Simulation summary

amorphous In-Ga-Zn oxide (In:Ga:Zn = 5:1:3), O atom (bonded to 1 In, 1 Ga and 1 Zn at 1.81 to 2.12 Å), defect-free, quenched sample 3; r2SCAN meta-GGA (remark: such values missed their lab check; a learned potential made the glass); ¹⁷O QCC (C_Q): 5.29 MHz; EFG asymmetry parameter η: 0.50
CoSi<sub>2</sub>(331) slab, structure: fluorite (C1), reconstruction: none, vicinal to: (111), terrace termination: full Si-Co-Si layer, edge termination: third lowest in PBEsol energy at mid-range μ, least coordinated atom: Co (CN 4), Si deficiency relative to bulk and terraces: 1 per period; DFT (PBEsol) (remark: not checked against measurements); work function: 4.7 eV
W in Im-3m, dissolved Al; PBEsol on r²SCAN geometries (remark: the same calculation in r2SCAN missed its lab check on differences between solutes); equilibrium activation enthalpy of vacancy-assisted diffusion, with its most stable site as the zero of energy: 5.19 eV
acid dissociation [Sn(C<sub>3</sub>H<sub>4</sub>N<sub>2</sub>)(H<sub>2</sub>O)<sub>3</sub>]²⁺ ⇌ [Sn(C<sub>3</sub>H<sub>4</sub>N<sub>2</sub>)(OH)(H<sub>2</sub>O)]⁺ + H<sub>2</sub>O + H⁺ in water, ligand, in any protonation state: imidazole; PBE0-D3(BJ)/SMD//B3LYP-D4 with no outer waters and a literature proton hydration energy (remark: the same calculation in ωB97M-V/SMD missed its lab check; the method's mean absolute error on like measurements is 4.1 log units); negative base-10 logarithm of the acid dissociation constant at 25 °C: 1.3
interstitial Ge in amorphous SiO<sub>2</sub>, in charge state +2, E<sub>F</sub> = (E<sub>VBM</sub> + E<sub>CBM</sub>)/2, averaged over the most favourable site per cell; HSE06 on r²SCAN geometries (remark: not checked against measurements; a learned potential made the glass); incorporation energy relative to an isolated Ge atom: -0.44 eV
HfZrO<sub>4</sub> in Pc, monoclinic, Fe incorporated on the Hf sublattice (Fe<sub>Hf</sub>), polar orthorhombic phase, Hf and Zr in alternate (001) planes, charge -1, spin 5/2, about C1 symmetry, nucleus: Fe with 6 O at 1.97 to 2.23 Å, part of the defect and with the most spin; HSE06 hybrid DFT; local spin population from Voronoi analysis: 4.315 electrons; N<sub>s</sub>↑ − N<sub>s</sub>↓ in the atom's PAW sphere: 0.014 electrons; N<sub>p</sub>↑ − N<sub>p</sub>↓ in the atom's PAW sphere: 0.022 electrons; d contribution to the site's PAW-sphere spin magnetisation: 4.227 electrons
monoclinic ZrO2 in P21/c, Pb on Zr's site, in its lowest form at each charge; HSE06 hybrid DFT (remark: not checked against measurements); (+/0) defect level above the top of the valence band: 0.32 eV; pressure coefficient of the (+1/0) charge transition level with respect to the valence band edge: -7 meV/GPa; pressure dependence of the (+1/0) level depth below E<sub>C</sub>, d(E<sub>C</sub> − E<sub>T</sub>)/dP: 3 meV/GPa
gas-phase reaction between AlF<sub>3</sub> and SiCl<sub>2</sub> yielding the insertion product Al(SiCl<sub>2</sub>F)F<sub>2</sub>; r²SCAN-D4//ωB97X-D3(BJ); 298 K reaction enthalpy: -121.0 kJ/mol
Sb substituting for Si at the coincidence interface of Si-terminated CoSi2(111) with Ru(0001), one solute atom per 0.86 nm², matched at 7:13 surface cells, rotated by 5.2°, Ru strained by 2% and 2%; RPBE (remark: not checked against measurements; an idealized interface, with no sites tried inside the Ru); segregation energy at the most stable site, relative to a substitutional site in bulk CoSi<sub>2</sub> (negative = favorable segregation): -0.40 eV
SiHBr<sub>3</sub>* → SiHBr<sub>2</sub>* + Br* on the Si-terminated (10-11) surface of hexagonal MoSi<sub>2</sub>; harmonic transition-state theory on optB88-vdW//rev-vdW-DF2 (remark: the same calculation in rev-vdW-DF2 missed its lab check on barriers; the saddle is mainly another motion than the bond's breaking; further bonds break past the saddle); log10 of the rate constant of the forward reaction in s⁻¹ at 200 °C: 8.8; log10 of the rate constant of the forward reaction in s⁻¹ at 300 °C: 9.5; log10 of the rate constant of the forward reaction in s⁻¹ at 400 °C: 9.9; reactive sticking coefficient at 300 °C (log10): -2.2
amorphous In-Ga oxide (In:Ga = 1:5), O atom (bonded to 3 Ga; 2.81 Å from the defect) (the higher in shift of 2 such) at interstitial H (charge +1; as a hydroxyl; nearest metals Ga at 2.5 Å, Ga at 2.5 Å, Ga at 2.7 Å, Ga at 2.8 Å and Ga at 3.1 Å); r2SCAN meta-GGA (remark: not checked against measurements; a learned potential made the glass; without the cell's charged background, about 0.2 eV higher per unit of positive charge; with the core hole its sign may differ); O 1s XPS binding energy shift (initial-state approximation) referenced to the mean of all O sites in the defect-free film: 0.26 eV; ΔE<sub>B</sub>(O 1s, initial state) with respect to the same site in the defect-free cell: 0.46 eV
cuprite Cu<sub>2</sub>O, N incorporated on the O sublattice (N<sub>O</sub>); r2SCAN meta-GGA (remark: this charge state isn't settled); nearest-neighbour N–Cu distance, charge state +1: 1.80 Å; magnitude of the N displacement from its lattice site for defect charge +1: 0.04 Å
(21-30)-plane 180° domain wall of wz-CdS, IDB* wall with one kink per 2.5 unit cells, moving by kink propagation; r²SCAN+rVV10; Cd mean bond length (domain interior): 2.534 Å; ⟨d(Cd)⟩ at the DW: 2.535 Å; avg. Cd bond length, DW migration TS: 2.530 Å
Fe3C-type Pd<sub>3</sub>Si, crystal structure from r2SCAN, cell edges c, a, b in order of increasing length; r2SCAN meta-GGA; Sharvin conductance per unit area through the (001) plane: 0.216 ×10¹⁵ S/m²; Sharvin conductance per unit area through the (100) plane: 0.235 ×10¹⁵ S/m²; Sharvin conductance per unit area through the (010) plane: 0.262 ×10¹⁵ S/m²; Sharvin conductance per unit area through the (110) plane: 0.249 ×10¹⁵ S/m²; Sharvin conductance per unit area through the (101) plane: 0.238 ×10¹⁵ S/m²; Sharvin conductance per unit area through the (011) plane: 0.237 ×10¹⁵ S/m²
bare copper(111), RuO4 adsorbed on a full inhibitor layer of iodoethane (bound by EtI → C2H5* + I*; 2.7 per nm²), less one molecule per cell,, cell footprint 1.48 nm², gas pressure set to 10 Pa; transition-state theory on r²SCAN+rVV10 (remark: not checked against measurements; with estimated vibrations); log10 θ<sub>eq</sub> of the intact molecule at 250 °C, neglecting reactions: 0.0
gas-phase dissociative ionization e⁻ + GeCl3(OEt) → GeCl3 + OEt⁺ (rearranged) + 2 e⁻; ωB97M-V//ωB97X-D3(BJ) (remark: not checked against measurements); thermodynamic threshold (T = 0 K): 9.86 eV
an isolated pair of neutral Zn and Ru atoms, lowest electronic state found, relative to the separate atoms; scalar-relativistic Hartree-Fock (remark: not checked against measurements); interaction energy at a separation of 0.7 Å: 591.7 eV; interaction energy at a separation of 0.8 Å: 349.6 eV; interaction energy at a separation of 0.9 Å: 217.1 eV; interaction energy at a separation of 1 Å: 138.4 eV; interaction energy at a separation of 1.1 Å: 89.44 eV; interaction energy at a separation of 1.2 Å: 58.62 eV
amorphous In-Ga oxide (In:Ga = 1:2), Ga atom (bonded to 5 O at 1.91 to 1.96 Å), defect-free, quenched sample 2; r²SCAN with semicore states (remark: such values missed their lab check; a learned potential made the glass); ⁷¹Ga C_Q: 17.1 MHz
wurtzite-type ZnO with beryllium substituted on 41.7% of the cation sites, zero stress, one Zn<sub>28</sub>Be<sub>20</sub>O<sub>48</sub> special quasirandom structure (SQS); DFT (PBEsol) (remark: the same calculation in r2SCAN+rVV10 missed its lab check); ε<sub>∞</sub>,⊥: 3.98; electronic dielectric constant along [0001]: 4.09
TaNI<sub>4</sub>(ads) → TaNI<sub>3</sub>(ads) + I(ads) on ε-TaN(10-11) (N termination); r²SCAN+rVV10//rev-vdW-DF2 (remark: this method puts whole depositions too far uphill); energy of reaction with all species adsorbed separately: -1.36 eV
4H-SiC, Ca incorporated on the Si sublattice (Ca<sub>Si</sub>), at the k site of Si, total magnetic moment 1 μ_B for q = -1 and 0 μ_B for q = -2; DD-r²SCAN (remark: such values missed their lab check); free-to-bound emission linewidth at 0 K (electron capture in charge state -1): 0.41 eV; emission FWHM at 0 K for hole capture in charge state -2: 0.36 eV
gaseous SnCl2(NHtBu), name: (tert-butylamido)dichlorotin; ωB97M-V//ωB97X-D3(BJ) (remark: not checked against measurements); adiabatic IP: 7.66 eV
RuH<sub>2</sub>* dissociation to RuH* + H* over the Ru/Si-terminated CsCl-type RuSi(110) slab; RPBE//rev-vdW-DF2 (remark: this method puts whole depositions too far uphill); energy of reaction with all species adsorbed separately: 0.38 eV
amorphous multicomponent oxide with In, Ga and Zn cations in a mole ratio of 2:2:1, O atom (bonded to 1 In and 2 Ga; 2.70 Å from the defect) at interstitial H (charge -1; as H on metal; nearest metals In at 1.8 Å, Ga at 2.7 Å, In at 2.9 Å, Ga at 3.3 Å and Ga at 3.7 Å); HSE06 on r²SCAN geometries (remark: such values missed their lab check; a learned potential made the glass; usually not the lowest form at this charge; includes a lasting rearrangement of the glass); ¹⁷O QCC (C_Q): 6.26 MHz
silicon (100) surface in the 2×1 reconstruction with one hydrogen atom at each end of every dimer, etch step (*Si)2(*SiH)SiF + HF(g) → (*Si)(*SiH)SiF2 + *SiH (HF breaking the Si-Si back bond; doped with As; As in place of a subsurface Si, two bonds from the site), 1.18 nm² surface cell; transition-state theory on HSE06-D3(BJ)//r²SCAN+rVV10 (remark: r2SCAN+rVV10 missed its lab check on barriers; a lower path may exist; a state is metallic, and so sensitive to the k-mesh; for very heavy doping, and the dopant's effect is uncertain by about 0.1 eV; its electronic state is in doubt); decadic logarithm of the barrier-crossing frequency per vacant site in s⁻¹ from the gas at 1 Torr and 25 °C: -19.7; decadic logarithm of the barrier-crossing frequency per vacant site in s⁻¹ from the gas at 1 Torr and 250 °C: -9.8; decadic logarithm of the barrier-crossing frequency per vacant site in s⁻¹ from the gas at 1 Torr and 600 °C: -4.5; log10 of the rate constant in s⁻¹ for reaction from the adsorbed state at 25 °C: -15.1; log10 of the rate constant in s⁻¹ for reaction from the adsorbed state at 250 °C: -3.4; log10 of the rate constant in s⁻¹ for reaction from the adsorbed state at 600 °C: 2.9
alpha-quartz SiO2 in P3221, Ge on Si's site next to interstitial H, charge +1, atom: O with 1 H at 1.00 Å, 1 Si at 1.73 Å and 1 Ge at 1.89 Å, 1.0 Å from the defect; r²SCAN ΔSCF (remark: such values missed their lab check); O 1s core-electron binding energy shift (ΔCEBE) relative to the pristine lattice: 3.43 eV; initial-state term of ΔE<sub>B</sub>(O 1s) (defective minus perfect crystal): 3.63 eV; final-state contribution to the O 1s core-level shift relative to the perfect crystal: -0.20 eV
wurtzite-type AlN with gallium substituted on 66.7% of the cation sites, zero stress, one Ga<sub>32</sub>Al<sub>16</sub>N<sub>48</sub> special quasirandom structure (SQS); r²SCAN+rVV10; average QTAIM atomic charge of Ga: 1.66 e; average QTAIM atomic charge of Al: 2.50 e; average QTAIM atomic charge of N: -1.94 e
amorphous MoO<sub>3</sub> slab with a surface OH density of 4.1 per nm², modeling the native oxide on molybdenum, reaction O-H* + MoO2Cl2 → O-MoO2Cl* + HCl at a full inhibitor layer of aniline (bound by aniline + OH* → C6H6N* + H2O; 2.7 per nm²), 1.46 nm² supercell; optB88-vdW//r²SCAN+rVV10 (remark: not checked against measurements; from a constrained structure, not a true saddle; one patch of a glass that a learned potential made); transition-state energy referenced to the reactants at infinite separation: -0.04 eV; transition-state energy relative to the adsorbed state: 0.94 eV; inhibitor-induced shift in transition-state energy (inhibited minus uninhibited surface, each at its best site): -0.04 eV
reaction H<sub>2</sub>O* + Cl* → HCl* + OH* on the Ni/Si-terminated NiSi(111) surface; harmonic transition-state theory on RPBE//rev-vdW-DF2; log10 of the forward rate constant in s⁻¹ at 200 °C, per site at unit coverages: 8.5; log10 of the forward rate constant in s⁻¹ at 300 °C, per site at unit coverages: 9.1; log10 of the forward rate constant in s⁻¹ at 400 °C, per site at unit coverages: 9.6; log10 k<sub>b</sub> (s⁻¹ per site, unit coverages) at 300 °C: 10.6
gaseous MgI(OH)⁻, doublet, anion of: hydroxoiodomagnesium; ωB97X-D3(BJ); harmonic vibrational frequency of mode 1 of 6 (ascending order): 104 cm⁻¹; harmonic vibrational frequency of mode 2 of 6 (ascending order): 239 cm⁻¹; harmonic vibrational frequency of mode 3 of 6 (ascending order): 288 cm⁻¹; harmonic vibrational frequency of mode 4 of 6 (ascending order): 488 cm⁻¹; harmonic vibrational frequency of mode 5 of 6 (ascending order): 625 cm⁻¹; harmonic vibrational frequency of mode 6 of 6 (ascending order): 3922 cm⁻¹
amorphous oxide of In and Zn in the atomic ratio 1:5, O atom (bonded to 1 In and 3 Zn; 3.54 Å from the defect) at an O vacancy holding one H (charge +1; as H on metal; the missing O was bonded to 4 Zn; nearest metals Zn at 2.0 Å, Zn at 2.1 Å, Zn at 2.2 Å, Zn at 2.6 Å and Zn at 3.6 Å); r2SCAN meta-GGA (remark: not checked against measurements; a learned potential made the glass; includes a lasting rearrangement of the glass; without the cell's charged background, about 0.2 eV higher per unit of positive charge; with the core hole its sign may differ); O 1s XPS binding energy shift (initial-state approximation) referenced to the mean of all O sites in the defect-free film: -0.08 eV; ΔE<sub>B</sub>(O 1s, initial state) with respect to the same site in the defect-free cell: -0.28 eV
amorphous oxide of Ga and Zn in the atomic ratio 5:1, Ga atom (neighbours O at 1.86, 1.87 and 1.88 Å; H at 1.55 Å; nearest metal Ga at 2.81 Å; 1.55 Å from the defect) at an O vacancy holding one H (charge +1; as H on metal; the missing O was bonded to 3 Ga; nearest metals Ga at 2.0 Å, Ga at 2.4 Å, Ga at 2.5 Å, Ga at 3.1 Å and Zn at 3.5 Å); HSE06 ΔSCF on r²SCAN geometries (remark: not checked against measurements; a learned potential made the glass; without the cell's charged background, about 0.2 eV higher per unit of positive charge); Ga 2p binding energy relative to the average for gallium in the defect-free film: -0.17 eV